Calculated properties

With LAK on r2SCAN geometries, we obtain for an O atom (of a hydroxyl; neighbours Zn at 2.07 Å (which has 5 O), Zn at 2.13 Å (4 O), In at 2.36 Å (6 O); H at 0.968 Å; 0.97 Å from the defect) at interstitial H (charge +1; as a hydroxyl; nearest metals Zn at 2.5 Å, Zn at 2.5 Å, Zn at 2.7 Å, Zn at 2.7 Å and In at 2.8 Å) in a-InZnO (In:Zn = 1:2) (remark: such values missed their lab check; a learned potential made the glass) a quadrupole coupling C_Q of ¹⁷O of -6.16 MHz and a field-gradient asymmetry η of 0.38.
With r2SCAN with semicore states, we obtain for an O atom (bonded to 3 In and 1 Ga at 2.12 to 2.21 Å) in a-InGaO (In:Ga = 3:1) (quenched sample no. 6, free of defects) (remark: such values missed their lab check; a learned potential made the glass) a quadrupole coupling C_Q of ¹⁷O of -3.41 MHz.
With LAK on r2SCAN geometries, we obtain for an O atom (bonded to 2 In and 1 Ga; 2.43 Å from the defect) at interstitial H (charge -1; as H on metal; nearest metals In at 1.8 Å, Ga at 1.9 Å, In at 2.5 Å, Zn at 2.6 Å and In at 3.2 Å) in amorphous In-Ga-Zn-O (In:Ga:Zn = 2:3:1) (remark: such values missed their lab check; a learned potential made the glass; usually not the lowest form at this charge) a quadrupole coupling C_Q of ¹⁷O of 4.49 MHz.
With LAK on r2SCAN geometries, we obtain for an O atom (bonded to 2 In and 2 Zn; 2.67 Å from the defect) at interstitial H (charge +1; as a hydroxyl; nearest metals Zn at 2.4 Å, Zn at 2.4 Å, In at 2.5 Å, In at 2.6 Å and In at 2.7 Å) in amorphous In-Ga-Zn-O (In:Ga:Zn = 2:1:3) (remark: such values missed their lab check; a learned potential made the glass) a quadrupole coupling C_Q of ¹⁷O of 2.16 MHz.
With DFT (r2SCAN), we obtain for an O atom (bonded to 1 Ga and 3 Zn; 2.98 Å from the defect) at an O vacancy holding one H (charge -1; as H on metal; the missing O was bonded to 1 Ga and 3 Zn; nearest metals Zn at 1.7 Å, Ga at 1.9 Å, Zn at 1.9 Å, Zn at 2.0 Å and Zn at 3.5 Å) in amorphous Ga-Zn oxide (Ga:Zn = 1:2) (remark: such values missed their lab check; a learned potential made the glass; it may ionize in a larger cell; metals trap two of the electrons, and in HSE06 such forms are almost never as stable as charge +1) a quadrupole coupling C_Q of ¹⁷O of -3.15 MHz and a field-gradient asymmetry η of 0.62.
With LAK on r2SCAN geometries, we obtain for an O atom (bonded to 4 In; 3.13 Å from the defect) at an O vacancy (charge 0; the missing O was bonded to 2 In and 1 Ga; nearest metals In at 1.4 Å, Ga at 1.8 Å, In at 2.9 Å, In at 3.3 Å and Zn at 3.5 Å) in amorphous In-Ga-Zn oxide (In:Ga:Zn = 3:1:1) (remark: such values missed their lab check; a learned potential made the glass; includes a lasting rearrangement of the glass) a quadrupole coupling C_Q of ¹⁷O of 2.28 MHz.
Calculations on an O atom (of a hydroxyl; neighbours Ga at 1.94 Å (which has 4 O), Ga at 2.04 Å (6 O), In at 2.46 Å (3 O); H at 0.982 Å; 0.98 Å from the defect) at interstitial H (charge -1; as a hydroxyl; nearest metals Ga at 2.5 Å, Ga at 2.6 Å, In at 2.9 Å, In at 3.1 Å and Ga at 3.3 Å) in a-InGaO (In:Ga = 1:2) with LAK on r2SCAN geometries (remark: such values missed their lab check; a learned potential made the glass; it may ionize in a larger cell; metals trap two of the electrons, and in HSE06 such forms are almost never as stable as charge +1; the sign means little, as η is near 1) yield a quadrupole coupling C_Q of ¹⁷O of -5.41 MHz and a field-gradient asymmetry η of 0.85.
With LAK on r2SCAN geometries, we obtain for an O atom (bonded to 1 Ga and 2 Zn; 3.54 Å from the defect) at interstitial H (charge -1; as a hydroxyl; nearest metals Ga at 2.4 Å, Ga at 2.6 Å, Zn at 2.7 Å, Ga at 2.8 Å and Ga at 2.8 Å) in a-GaZnO (Ga:Zn = 1:1) (remark: such values missed their lab check; a learned potential made the glass; metals trap two of the electrons) a quadrupole coupling C_Q of ¹⁷O of 4.71 MHz.
With LAK on r2SCAN geometries, we obtain for an O atom (bonded to 1 In, 2 Ga and 1 Zn at 1.87 to 2.33 Å) in amorphous In-Ga-Zn-O (In:Ga:Zn = 1:4:1) (quenched sample no. 8, free of defects) (remark: such values missed their lab check; a learned potential made the glass; the sign means little, as η is near 1) a quadrupole coupling C_Q of ¹⁷O of -3.27 MHz.
With HSE06 on r2SCAN geometries, we obtain for an O atom (bonded to 2 In and 2 Ga; 3.54 Å from the defect) at an O vacancy (charge 0; the missing O was bonded to 1 In and 2 Ga; nearest metals Ga at 1.4 Å, In at 1.7 Å, Ga at 2.6 Å, Ga at 3.5 Å and Ga at 3.5 Å) in a-InGaO (In:Ga = 1:5) (remark: such values missed their lab check; a learned potential made the glass; includes a lasting rearrangement of the glass) a quadrupole coupling C_Q of ¹⁷O of 3.84 MHz.
Calculations on an O atom (bonded to 3 In and 1 Ga; 3.88 Å from the defect) at an O vacancy with one H 4.1 Å away (charge -1; as H on metal; the missing O was bonded to 3 In and 1 Ga; the metals nearest to the vacant site are In at 1.6 Å, In at 1.7 Å, In at 2.5 Å, In at 3.3 Å and In at 3.4 Å) in amorphous In-Ga-Zn-O (In:Ga:Zn = 4:1:1) with LAK on r2SCAN geometries (remark: such values missed their lab check; a learned potential made the glass; it may ionize in a larger cell; metals trap two of the electrons, and in HSE06 such forms are almost never as stable as charge +1) yield a quadrupole coupling C_Q of ¹⁷O of 3.93 MHz.
Calculations on an O atom (bonded to 3 In and 1 Ga; 3.02 Å from the defect) at an O vacancy with one H 2.0 Å away (charge -1; as H on metal; the missing O was bonded to 3 In and 1 Ga; the metals nearest to the vacant site are Ga at 1.8 Å, In at 1.8 Å, In at 2.2 Å, In at 2.4 Å and Ga at 3.8 Å) in amorphous In-Ga-Zn-O (In:Ga:Zn = 3:2:1) with LAK on r2SCAN geometries (remark: such values missed their lab check; a learned potential made the glass; it may ionize in a larger cell; metals trap two of the electrons, and in HSE06 such forms are almost never as stable as charge +1) yield a quadrupole coupling C_Q of ¹⁷O of 2.92 MHz.
Calculations on an O atom (bonded to 1 In, 1 Ga and 1 Zn; 2.85 Å from the defect) at an O vacancy with one H 2.6 Å away (charge -1; as H on metal; the missing O was bonded to 2 In and 1 Zn; the metals nearest to the vacant site are In at 1.5 Å, In at 1.9 Å, Zn at 3.3 Å, Zn at 3.4 Å and Zn at 3.5 Å) in amorphous InGaZnO4 of low density (5.53 g/cm³) with LAK on r2SCAN geometries (remark: such values missed their lab check; a learned potential made the glass; the structure isn't a minimum in HSE06; metals trap two of the electrons, and in HSE06 such forms are almost never as stable as charge +1) yield a quadrupole coupling C_Q of ¹⁷O of 4.67 MHz.
Calculations on an O atom (bonded to 3 Ga; 3.12 Å from the defect) at interstitial H (charge -1; as a hydroxyl; nearest metals Ga at 2.5 Å, Ga at 2.5 Å, Ga at 2.7 Å, Ga at 2.9 Å and Ga at 3.1 Å) in am-Ga2O3 with LAK on r2SCAN geometries (remark: such values missed their lab check; a learned potential made the glass; metals trap two of the electrons) yield a quadrupole coupling C_Q of ¹⁷O of 5.50 MHz.
With r2SCAN with semicore states, we obtain for an O atom (bonded to 1 Ga and 2 Zn at 1.87 to 1.96 Å) in amorphous Ga-Zn oxide (Ga:Zn = 2:1) (defect-free, quenched sample 5) (remark: such values missed their lab check; a learned potential made the glass; the sign means little, as η is near 1) a quadrupole coupling C_Q of ¹⁷O of 4.10 MHz.
Calculations on an O atom (bonded to 2 Ga and 1 Zn at 1.82 to 1.89 Å) in amorphous In-Ga-Zn-O (In:Ga:Zn = 1:3:6) (quenched sample no. 6, free of defects) with LAK on r2SCAN geometries (remark: such values missed their lab check; a learned potential made the glass) yield a quadrupole coupling C_Q of ¹⁷O of 4.30 MHz.
Calculations on an O atom (bonded to 3 In; 2.96 Å from the defect) at interstitial H (charge -1; as H on metal; nearest metals In at 1.9 Å, In at 2.0 Å, In at 2.9 Å, In at 3.3 Å and In at 3.4 Å) in am-In2O3 with HSE06 on r2SCAN geometries (remark: such values missed their lab check; a learned potential made the glass; the structure isn't a minimum in HSE06; usually not the lowest form at this charge) yield a quadrupole coupling C_Q of ¹⁷O of 5.47 MHz.
Calculations on an O atom (bonded to 3 Ga; 3.87 Å from the defect) at interstitial H (charge +1; as a hydroxyl; nearest metals Ga at 2.3 Å, Ga at 2.4 Å, Ga at 2.6 Å, Zn at 2.6 Å and Ga at 3.1 Å) in a-GaZnO (Ga:Zn = 5:1) with LAK on r2SCAN geometries (remark: such values missed their lab check; a learned potential made the glass) yield a quadrupole coupling C_Q of ¹⁷O of 5.04 MHz.
Calculations on an O atom (bonded to 2 In and 1 Ga at 1.83 to 2.21 Å) in a-InGaO (In:Ga = 1:1) (quenched sample no. 8, free of defects) with LAK on r2SCAN geometries (remark: such values missed their lab check; a learned potential made the glass) yield a quadrupole coupling C_Q of ¹⁷O of 4.20 MHz.
With LAK on r2SCAN geometries, we obtain for an O atom (bonded to 4 In; 3.37 Å from the defect) at an O vacancy holding two H (charge +2; as one H on metal and a hydroxyl; the missing O was bonded to 2 In and 1 Zn; nearest metals Zn at 1.9 Å, In at 2.3 Å, In at 2.5 Å, Zn at 2.7 Å and In at 3.4 Å) in amorphous In-Zn oxide (In:Zn = 5:1) (remark: such values missed their lab check; a learned potential made the glass) a quadrupole coupling C_Q of ¹⁷O of -3.53 MHz.
Calculations on an O atom (bonded to 2 In and 2 Zn; 2.60 Å from the defect) at interstitial H (charge +1; as a hydroxyl; nearest metals Ga at 2.4 Å, In at 2.5 Å, In at 2.5 Å, Zn at 2.7 Å and Ga at 2.9 Å) in amorphous In-Ga-Zn-O (In:Ga:Zn = 1:3:2) with DFT (r2SCAN) (remark: such values missed their lab check; a learned potential made the glass) yield a quadrupole coupling C_Q of ¹⁷O of 2.16 MHz and a field-gradient asymmetry η of 0.39.
With LAK on r2SCAN geometries, we obtain for an O atom (bonded to 2 In and 2 Zn; 3.88 Å from the defect) at interstitial H (charge +1; as a hydroxyl; nearest metals Zn at 2.5 Å, Zn at 2.5 Å, In at 2.7 Å, In at 2.7 Å and In at 2.7 Å) in amorphous In-Ga-Zn-O (In:Ga:Zn = 1:1:2) (remark: such values missed their lab check; a learned potential made the glass; includes a lasting rearrangement of the glass; the sign means little, as η is near 1) a quadrupole coupling C_Q of ¹⁷O of 1.06 MHz.
With LAK on r2SCAN geometries, we obtain for an O atom (bonded to 2 Ga and 1 Zn; 3.52 Å from the defect) at interstitial H (charge -1; as a hydroxyl; nearest metals Zn at 2.5 Å, Zn at 2.5 Å, Zn at 2.8 Å, Zn at 2.9 Å and Ga at 3.0 Å) in amorphous Ga-Zn oxide (Ga:Zn = 1:5) (remark: such values missed their lab check; a learned potential made the glass; metals trap two of the electrons, and in HSE06 such forms are almost never as stable as charge +1; includes a lasting rearrangement of the glass) a quadrupole coupling C_Q of ¹⁷O of 4.84 MHz.